DFT results

1. interstitial O near the interface of SiO2 on 4H-SiC(11-20), 1.7 Å into the amorphous SiO2 from interface 1, bonded to 1 O + 1 Si at charge 0, bonded to 2 Si at charge -2: r2SCAN (remark: one site in one model; one charge is only metastable; its rebonding leaves an atom further out short of a bond; its depth differs with its charge; the same calculation in HSE06 missed its lab check) Fermi level above the 4H-SiC VBM at which charge states 0 and -1 have equal formation energy -0.07 eV